First-principles data

* CuGeO3, neutral O vacancy (site 2 of 3) in a sheet, 30-atom cell: HSE06 (remark: not the ground state; doubtful) IP 7.10 eV
* ScBiSe3(100) surface (P2_1/m, no. 11), 13.0 Å film: WC IP 6.09 eV
* IrInO4(001) surface (P2_1/c, no. 14), 7.8 Å film: TASK IP 5.47 eV
* LiSrP(11-20) surface (P6_3/mmc, no. 194), 6.5 Å film: rVV10 IP 3.68 eV
* CaLa2ThN4(100) surface (I4/mmm, no. 139), 10.2 Å film: r²SCAN IP 2.77 eV
* PtGeS (Pca21), (100) surface, 11.7 Å film: HSE06 IP 5.26 eV
* Y2Sc5N7(001) surface (C2/m, no. 12), 14.3 Å film: GGA-PBEsol IP 3.93 eV
* Sr2SnI6 (C2/m), sheet, 1 layer: HSE06+D3 IP 6.62 eV
* Ca3SnSe4(110) surface (P4/mmm, no. 123), 5.9 Å film: HSE03 IP 4.49 eV
* Ca2PN3(001) surface (Cmce, no. 64), 11.2 Å film: GGA-PBEsol IP 4.25 eV
* TiPtSe4 (C2/m), sheet, 2 layers: r²SCAN+rVV10+SOC IP 5.47 eV
* Bi2S2Se (R-3m, no. 166), two-dimensional crystal, 2 layers: rVV10 IP 6.24 eV
* CaPS3 (R-3, no. 148), two-dimensional crystal, 1 layer: r²SCAN+D3(BJ) IP 7.13 eV
* In2SiS3 (P-1), sheet, 3 layers: MS0 IP 4.90 eV
* palladium selenite, neutral Pd vacancy (V_{Pd}) in a sheet, 40-atom cell: r²SCAN+rVV10 (remark: doubtful) IP 5.81 eV
* NaH3O2 (Pbca, no. 61), two-dimensional crystal, 2 layers: LDA IP 5.80 eV
* InPbClI2 (Cmcm), sheet, 2 layers: LDA IP 5.65 eV
* ordered Cd0.5Hg0.5S(11-20) surface (R3m, no. 160), 8.3 Å film: HSE06@PBE IP 6.41 eV
* Ge5SSe3Te (R3m), (11-20) surface, 7.9 Å film: HSE06 IP 5.17 eV
* Mg2Cd3STe4(11-20) surface (R3m, no. 160), 8.9 Å film: TM IP 5.54 eV
* wurtsalt ZnZrN2(11-20) surface, 4.9 Å film: LDA IP 4.53 eV
* InAlAsSb (P3m1), (11-20) surface, 8.6 Å film: GGA-PBEsol IP 5.00 eV
* SrSnTeO6(11-20) surface (P312, no. 149), 8.0 Å film: SCAN+rVV10 IP 7.09 eV
* CdMn2Br6 (C2/m, no. 12), two-dimensional crystal, 1 layer: rev-vdW-DF2 IP 6.18 eV
* strontium zinc oxide(010) surface (Pna2_1, no. 33), 10.8 Å film: GGA-PBEsol IP 4.06 eV
* calcium thiosilicate(001) surface (Fddd, no. 70), 11.2 Å film: N12 IP 5.88 eV
* cesium hexachlorostannate(10-10) surface (P-3m1, no. 164), 6.2 Å film: vdW-DF2 IP 6.57 eV
* ordered Ga0.5Al0.5Sb(100) surface (Pmn2_1, no. 31), 8.7 Å film: HSE06 IP 5.31 eV
* AgAuCl4, sheet: GGA-PBEsol IP 6.59 eV
* Ca3VN3(001) surface (Cmcm, no. 63), 5.0 Å film: r²SCAN+D3(BJ) IP 2.98 eV
* HfGeO4 (Cmmm), (010) surface, 6.6 Å film: r²SCAN IP 7.85 eV
* In2SnBr2I2(001) surface (C2/m, no. 12), 15.0 Å film: HSE06 IP 5.05 eV